1. am-InGaZnO4, O atom (bonded to 2 In, 1 Ga and 1 Zn; 3.91 Å from the defect) at interstitial H (charge -1; as a hydroxyl; nearest metals Ga at 2.5 Å, In at 2.6 Å, Zn at 2.8 Å, Zn at 2.9 Å and In at 3.1 Å): r²SCAN (remark: such values missed their lab check; a learned potential made the glass; it may ionize in a larger cell; metals trap two of the electrons, and in HSE06 such forms are almost never as stable as charge +1) quadrupole coupling C_Q of ¹⁷O 2.64 MHz, field-gradient asymmetry η 0.33